Calculated properties

PBEsol predicts that ZnIn<sub>2</sub>SeS<sub>3</sub> in Cm (remark: doubtful) has an ε<sub>s</sub> of 10.7.
HSE06 gives the (001) surface plane of BaNCOI in Pnma (17.7 Å thick film) a ⟨d<sub>NN</sub>⟩ of 1.967 Å, a separation of the film's two opposite outermost atomic planes of 15.98 Å and a minimum nearest-neighbour distance of 1.180 Å.